Crystal  Space group  Theory  Result
Mg14InSn  No. 123  r2SCAN  states at Fermi level with spin-orbit coupling 0.34 per eV per atom
Y6MnTe2  P-62m  r²SCAN+rVV10  nearest neighbours (Y–Mn) 2.89 Å; nearest neighbours (Y–Te) 3.20 Å
Sr2Al3Si  Pmm2  r2SCAN  unscreened plasma energy of free electrons 3.00 eV; least unscreened plasma energy over polarisations 2.82 eV; lowest plasmon 12.12 eV; sunlight absorbed by an opaque piece 58 %; daylight through a 10 nm film 28 %; width of hyperbolic range 0.00 eV
Na3AmBr6  No. 146  r²SCAN+rVV10 shifted to the HSE06 gap  refractive index at long wavelengths 1.72; electronic permittivity 2.97; refractive index at 589 nm 1.76; birefringence at long wavelengths 0.011; birefringence at 589 nm 0.017; onset of direct absorption at 1 per μm 2.59 eV